1. pristine molybdenum (110) substrate, surface Mo atom (bonded to 10 Mo, and to 2 C and W of the adsorbate; 0.1 Å above the adsorbate-free surface's top heavy atom) beside intact adsorbed W(CO)6, coverage 0.89 × 10¹⁴ cm⁻²: r2SCAN+rVV10 (remark: partly dissociated, with a bond stretched by over 18%) minimum bond distance r_min(Mo–Mo) 2.64 Å, longest Mo–Mo bond length 3.31 Å, d_min(Mo_surf–C_ads) 2.21 Å, longest Mo–C(ads) bond length 2.26 Å, substrate–adsorbate bond distance d(Mo–W) 2.70 Å
2. isolated Mn atom on a suspended pristine GaSe monolayer: rev-vdW-DF2 on r2SCAN+rVV10 geometries (remark: not checked against measurements; a trap on the path costs more to leave) penetration barrier through the sheet from the landing site 0.37 eV
3. fluorinated In₂O₃(111) surface of the bixbyite phase at a F coverage of 3.4 nm⁻², ligand transfer F* + AlCl(CH3)2 → CH3* + AlFCl(CH3), which hands CH3 to a top In atom (originally bonded to 3 O and 3 F), surface area of 1.78 nm² per cell: transition-state theory on ωB97M-V//r2SCAN+rVV10 (remark: r2SCAN+rVV10 missed its lab check on barriers; a higher saddle may lie on the way; the barrier may be largely the molecule's release from another site; the products lie above the transition state) lg(k/s⁻¹) at 150 °C, reactant already adsorbed -8.4, lg(k/s⁻¹) at 250 °C, reactant already adsorbed -4.4, lg(k/s⁻¹) at 350 °C, reactant already adsorbed -1.7
4. Si, Cu substitutional, total spin moment of 1 μB in the 0 charge state and 0 μB in the -1 charge state: r²SCAN (remark: the spin is unsure; such values missed their lab check) emission bandwidth at 0 K for hole capture by a center of charge -1 0.04 eV